Simulation summary

aluminum nitride, Ga substituting for Al next to Si substituting for Al (Ga_Al–Si_Al), lowest-energy structure taken separately for each charge by hybrid DFT (HSE06) (remark: its two charges lie on unlike sites or axes; not checked against measurements) → transition level above the valence band top at a hydrostatic volume change of -1.5% (+1/-1) 5.466 eV, transition level above the valence band top at a hydrostatic volume change of +1.5% (+1/-1) 5.316 eV, transition level above the valence band top at -2% biaxial strain in the (001) plane (+1/-1) 5.620 eV, transition level above the valence band top at +2% biaxial strain in the (001) plane (+1/-1) 5.115 eV, transition level above the valence band top at -1% strain under uniaxial stress along [100] in the most favourable orientation (+1/-1) 5.436 eV, transition level above the valence band top at +1% strain under uniaxial stress along [100] in the most favourable orientation (+1/-1) 5.341 eV
monoclinic hafnia (P2₁/c, no. 14), Ca substituting for Hf next to N substituting for O (Ca_Hf–N_O), lowest-energy structure taken separately for each charge by hybrid DFT (HSE06) (remark: the supercell may bias an open shell's anisotropy; its two charges lie on unlike sites or axes; not checked against measurements) → transition level above the valence band top at a hydrostatic volume change of -1.5% (+2/+1) 1.736 eV, transition level above the valence band top at a hydrostatic volume change of +1.5% (+2/+1) 1.731 eV, transition level above the valence band top at -2% biaxial strain in the (001) plane (+2/+1) 1.703 eV, transition level above the valence band top at +2% biaxial strain in the (001) plane (+2/+1) 1.790 eV, transition level above the valence band top at -1% strain under uniaxial stress along [100] (+2/+1) 1.760 eV, transition level above the valence band top at +1% strain under uniaxial stress along [100] (+2/+1) 1.694 eV
rutile SnO2 (P42/mnm), N on O's site next to Zn on Sn's site, in its lowest form at each charge by hybrid DFT (HSE06) (remark: the supercell may bias an open shell's anisotropy; not checked against measurements) → transition level above the valence band top at a hydrostatic volume change of -1.5% (+3/+2) 1.634 eV, transition level above the valence band top at a hydrostatic volume change of +1.5% (+3/+2) 1.724 eV, transition level above the valence band top at -2% biaxial strain in the (001) plane (+3/+2) 1.627 eV, transition level above the valence band top at +2% biaxial strain in the (001) plane (+3/+2) 1.789 eV, transition level above the valence band top at -1% strain under uniaxial stress along [100] in the most favourable orientation (+3/+2) 1.679 eV, transition level above the valence band top at +1% strain under uniaxial stress along [100] in the most favourable orientation (+3/+2) 1.692 eV
α-quartz silica (P3₂21, no. 154), C substituting for O next to Sn substituting for Si (C_O–Sn_Si), lowest-energy structure taken separately for each charge by hybrid DFT (HSE06) (remark: the spin is unsure; the supercell may bias an open shell's anisotropy; its two charges lie on unlike sites or axes; not checked against measurements) → transition level above the valence band top at a hydrostatic volume change of -1.5% (0/-1) 4.498 eV, transition level above the valence band top at a hydrostatic volume change of +1.5% (0/-1) 4.482 eV, transition level above the valence band top at -2% biaxial strain in the (001) plane (0/-1) 4.525 eV, transition level above the valence band top at +2% biaxial strain in the (001) plane (0/-1) 4.434 eV, transition level above the valence band top at -1% strain under uniaxial stress along [100] in the most favourable orientation (0/-1) 4.507 eV, transition level above the valence band top at +1% strain under uniaxial stress along [100] in the most favourable orientation (0/-1) 4.490 eV
HZO (Pc, no. 7), La substituting for Hf next to Y substituting for Hf (La_Hf–Y_Hf), ordered phase of the alloy, minimum-energy defect configuration at each q by hybrid DFT (HSE06) (remark: the pair may not be bound; its two charges lie on unlike sites or axes; not checked against measurements) → transition level above the valence band top at a hydrostatic volume change of -1.5% (0/-2) 1.211 eV, transition level above the valence band top at a hydrostatic volume change of +1.5% (0/-2) 1.156 eV, transition level above the valence band top at -2% biaxial strain in the (001) plane (0/-2) 1.231 eV, transition level above the valence band top at +2% biaxial strain in the (001) plane (0/-2) 1.141 eV, transition level above the valence band top at -1% strain under uniaxial stress along [100] (0/-2) 1.150 eV, transition level above the valence band top at +1% strain under uniaxial stress along [100] (0/-2) 1.211 eV
diamond-cubic Ge (Fd-3m), Ga on Ge's site next to N on Ge's site, in its lowest form at each charge by hybrid DFT (HSE06) → transition level above the valence band top at a hydrostatic volume change of -1.5% (-1/-2) 0.726 eV, transition level above the valence band top at a hydrostatic volume change of +1.5% (-1/-2) 0.661 eV, transition level above the valence band top at -2% biaxial strain in the (001) plane in the most favourable orientation (-1/-2) 0.576 eV, transition level above the valence band top at +2% biaxial strain in the (001) plane in the most favourable orientation (-1/-2) 0.426 eV, transition level above the valence band top at -1% strain under uniaxial stress along [110] in the most favourable orientation (-1/-2) 0.579 eV, transition level above the valence band top at +1% strain under uniaxial stress along [110] in the most favourable orientation (-1/-2) 0.572 eV
4H-silicon carbide, Be substituting for Si next to an interstitial O atom (Be_Si–Oᵢ), lowest-energy structure taken separately for each charge by hybrid DFT (HSE06) (remark: its two charges lie on unlike sites or axes; not checked against measurements) → transition level above the valence band top at a hydrostatic volume change of -1.5% (-1/-2) 1.843 eV, transition level above the valence band top at a hydrostatic volume change of +1.5% (-1/-2) 1.866 eV, transition level above the valence band top at +2% biaxial strain in the (001) plane (-1/-2) 2.007 eV, transition level above the valence band top at -1% strain under uniaxial stress along [100] in the most favourable orientation (-1/-2) 1.773 eV, transition level above the valence band top at +1% strain under uniaxial stress along [100] in the most favourable orientation (-1/-2) 1.888 eV
monoclinic zirconium dioxide (P2₁/c, no. 14), Cl substituting for O next to La substituting for Zr (Cl_O–La_Zr), lowest-energy structure taken separately for each charge by hybrid DFT (HSE06) (remark: the supercell may bias an open shell's anisotropy; unreliable, as a carrier is only weakly bound; not checked against measurements) → transition level above the valence band top at a hydrostatic volume change of -1.5% (0/-1) 4.983 eV, transition level above the valence band top at a hydrostatic volume change of +1.5% (0/-1) 4.914 eV, transition level above the valence band top at -2% biaxial strain in the (001) plane (0/-1) 5.036 eV, transition level above the valence band top at +2% biaxial strain in the (001) plane (0/-1) 4.890 eV, transition level above the valence band top at -1% strain under uniaxial stress along [100] (0/-1) 4.982 eV, transition level above the valence band top at +1% strain under uniaxial stress along [100] (0/-1) 4.899 eV